the reaction TeBr$_2$(g) + e⁻ → TeBr⁻(g) + Br(g) was studied in B2GP-PLYP-D3(BJ)//ωB97X-D3(BJ) (remark: not checked against measurements), where its thermodynamic threshold (T = 0 K) equals -0.27 eV.

Within r2SCAN, diffusion of interstitial fluorine in TaN (space group P-62m) (on the way F takes a site of N and pushes that atom out, at the highest saddle for diffusion in three dimensions, F next to 4 Ta and 4 N, host N displaced off the lattice sites) is found to have a shortest F-Ta interatomic distance of 2.01 angstrom, a shortest F-N interatomic distance of 2.25 angstrom, a F offset from the closest perfect-lattice N position (a vacancy) of 1.10 angstrom and a jump length λ of the fluorine atom of 2.39 angstrom.

Interstitial Br in HfZrO4 (space group Pc) (an ordered alloy, in the lowest form on its migration path) was studied in r2SCAN (remark: a rival form or path lies close; not checked against measurements), where its defect relaxation volume in charge state +1 at E$_F$ = E$_{VBM}$ equals 18.9 Å3 and its ΔV$_{rel}$ (q = +1, E$_F$ = E$_C$) equals 21.0 Å3.

Within r2SCAN, a Ga atom (neighbours O at 1.86, 1.86 and 1.88 Å; nearest metal Ga at 2.76 Å; 1.92 Å from the defect) with the most spin in its sphere at an O vacancy (charge +1; the missing O was bonded to 4 Ga; nearest metals Ga at 1.9 Å, Ga at 2.3 Å, Ga at 2.3 Å, Ga at 2.4 Å and Ga at 3.2 Å) in amorphous In-Ga-O with In:Ga = 1:2 (remark: not checked against measurements; a learned potential made the glass; this method's Ga and In couplings were 30 to 70% too small in two measured radicals; the isotropic part lacks core polarization; this form is never the stable one in HSE06) is found to have an isotropic hyperfine parameter for ⁶⁹Ga of 2030 MHz, a ⁶⁹Ga principal HFCC (smallest in magnitude) of 1951 MHz, a principal ⁶⁹Ga hyperfine coupling constant of intermediate magnitude of 1952 MHz and a largest-magnitude principal value of the ⁶⁹Ga hyperfine tensor of 2187 MHz.

The point defect Va$_{Hf}$ in monoclinic HfO$_2$ (space group P2$_1$/c) (net spin 1 μB at charge -1 and 0 μB at charge -2, in a metastable form at charge -2) was studied in DD-r2SCAN (remark: one charge is never the lowest (negative U); one vibration describes it poorly; such barriers missed their lab check, and real ones can be far lower), where its classical electron capture barrier at charge -1 from the configuration coordinate diagram equals 1.07 eV and its Marcus barrier for conduction-band electron capture by the -1 charge state equals 0.41 eV.

An ordered alloy with P substituting for 1 of 8 N atoms in AlN (space group P6$_3$mc) (wurtzite structure, neutral Al8N7P cell of symmetry P3m1, in shear on (10-10) along [-12-10], other stresses relaxed) was studied in r2SCAN, where its d(Al–N) of the most stretched bond at shear strain γ = 17.5% equals 2.033 angstrom and its d(Al–N) of the most stretched bond at shear strain γ = 21% equals 2.073 angstrom.

the Zr(OH)⁺ + OH⁻ channel in the electron-impact ion-pair dissociation of gas-phase Zr(OH)$_2$ was studied in B2GP-PLYP-D3(BJ)//ωB97X-D3(BJ) (remark: not checked against measurements; a ground state's spin is unsure), where its thermodynamic threshold (T = 0 K) equals 9.86 eV.

Within PBEsol ΔSCF on r2SCAN+rVV10 geometries, a surface Co atom (bonded to 9 Co, and to C of the adsorbate; 0.2 Å above the adsorbate-free surface's top heavy atom; one of 2 alike) beside intact adsorbed Mo(CO)6 on pristine Co(0001) (coverage 1.19 per nm²) (remark: its lab check passed, but had no case like this; at best metastable, as a reacted form is lower; about the mean of a spin-split line) is found to have a cobalt 2p3/2 core-electron binding energy shift (ΔCEBE) from the same level in the substrate of -0.12 eV.

Within HSE06//r2SCAN+rVV10, mixed Cl/F-terminated Si(111), made from the one-Cl-per-top-Si-atom surface by replacing 7.8 Cl per nm² with F (1.15 nm² cell) (remark: r2SCAN+rVV10 missed its lab check on level shifts) is found to have a modification-induced vacuum level shift, measured against the potential deep inside the slab of 0.84 eV.

Within transition-state theory on rev-vdW-DF2//r2SCAN+rVV10 (no better than guessing on published processes), the initial uptake of dicarbonyl(methylcyclopentadienyl)(nitrosyl)molybdenum after the inhibitor acetylacetone (enol) (100 Pa; a layer with a one-molecule gap in each cell wherever it stays) on bare TiN(100) surface versus an amorphous SiO$_2$ surface with 4.1 OH per nm² (precursor at 10 Pa) (remark: this method missed its lab check on sticking probabilities; first steps on ideal surfaces, not a film's selectivity; one patch of a glass that a learned potential made; the slab has a lower form; this approach missed its lab check on selectivity; uptake on TiN(100) is rough) is found to have a log10 of the uptake rate on TiN(100) over that on SiO$_2$ at 150 °C of 4.1, a log10 of the uptake rate on TiN(100) over that on SiO$_2$ at 250 °C of 3.0 and a log10 of the uptake rate on TiN(100) over that on SiO$_2$ at 350 °C of 2.2.

Within harmonic transition-state theory on rev-vdW-DF2, the splitting of the adsorbed amidinate complex Al(CH$_3$CH(CH$_2$)CH$_3$)(Me-amd) into Al(Me-amd) and CH$_3$CH(CH$_2$)CH$_3$ adsorbates on NiAl(110) terminated by aluminum and nickel (Me-amd: N,N'-dimethylacetamidinate) (remark: this method missed its lab check on barriers) is found to have a decadic logarithm of the forward rate coefficient in s⁻¹ at 200 °C of 4.8, a decadic logarithm of the forward rate coefficient in s⁻¹ at 300 °C of 6.3, a decadic logarithm of the forward rate coefficient in s⁻¹ at 400 °C of 7.4 and a log10 of the reverse rate constant in s⁻¹ at 300 °C, per site at unit coverages of 10.6.

Within PBEsol + Boltzmann transport with a constant relaxation time, IrSn$_4$ (space group I4$_1$/acd) (r2SCAN structure) (remark: the same calculation in r2SCAN missed its lab check on Hall coefficients for a constant mean free path) is found to have a low-field Hall coefficient R$_0$ for H ∥ a at T = 295 K of 7.38 ×10⁻¹⁰ m³/C, an ordinary part of the weak-field Hall coefficient at 295 K for H//c (R$_H$ < 0 if electron-like) of 7.43 ×10⁻¹⁰ m³/C and an ordinary R$_H$ at 295 K (low-field limit, directional average, negative if electron-like) of 7.39 ×10⁻¹⁰ m³/C.

BaNi$_{12}$B$_6$ (space group R-3m) (r2SCAN structure) was studied in LAK + Boltzmann transport with a constant mean free path (remark: the same calculation in r2SCAN missed its lab check), where its single-band carrier concentration at 295 K from the absolute value of the mean R$_H$ equals 7.17 ×10²² cm⁻³ and its μ$_H$/λ at 295 K (mean free path λ in nm) equals 0.552 cm²/(V s).

The etch step *Zr + *OH + HF(g) → *Zr-F + H2O(g) (HF turning OH into H2O) on hydroxylated m-ZrO$_2$(-111) [4.5 bridging OH nm⁻²] (1.33 nm² cell) was studied in r2SCAN+rVV10 (remark: not checked against measurements), where its E$_{ads}$ before reaction (negative = bound) equals -0.98 eV, its net reaction energy including product desorption, relative to the separated reactants equals -0.51 eV, its energy of the adsorbed product state with respect to the separated reactants equals -1.77 eV and its desorption energy of the volatile product equals 1.27 eV.

Cu randomly substituted for Al in CuAl (space group C2/m) (12.0 per 100 lattice sites, or 24% of the Al sites) was studied in LDA on PBEsol geometries (remark: a cell changed shape, which a film might not allow), where its Fermi-level DOS per atom equals 0.26 states/(eV atom).

Within r2SCAN+rVV10, the reaction HfCpCl3 → Hf(C5H5)Cl2* + Cl* (HfCpCl3 = trichloro(cyclopentadienyl)hafnium) at a full inhibitor layer of bis(dimethylamino)dimethylsilane (bound by SiMe2(NMe2)2 → SiC6H17N2* + ½ H2; 1.9 per nm²), less one molecule per cell, on bare Ru(0001) surface (1.57 nm² cell) (remark: not checked against measurements) is found to have a transition-state energy referenced to the reactants at infinite separation of -2.27 eV, a ΔE‡ (from the adsorbed state) of 0.22 eV, a ΔE$_{TS}$, inhibited minus uninhibited surface, each at its best site of 0.61 eV and a reaction energy with the products still adsorbed, referenced to the separated reactants of -2.59 eV.